## SrAg2Si2 in I4/mmm
DFT (r2SCAN) results
remark: without LO-TO splitting
top optical phonon: 409 cm-1

## TiWAl6 in C2/m
EAM (force field) results
remark: doubtful: it relaxed to a cell whose proportions differ from the given one's by over 8%; without LO-TO splitting
top optical phonon: 288 cm-1